First-principles data

non-crystalline InGaZnO₄, O atom (bonded to 1 In and 2 Ga; 3.22 Å from the defect) at an O vacancy holding one H (charge -1; as H on metal; the missing O was bonded to 2 In and 1 Ga; nearest metals In at 1.9 Å, In at 2.5 Å, Ga at 3.1 Å, Ga at 3.7 Å and Ga at 3.8 Å) by HSE06 on r2SCAN geometries (remark: such values missed their lab check; a learned potential made the glass; it may ionize in a larger cell; metals trap two of the electrons, and in HSE06 such forms are almost never as stable as charge +1) → ¹⁷O quadrupolar coupling constant C_Q 5.08 MHz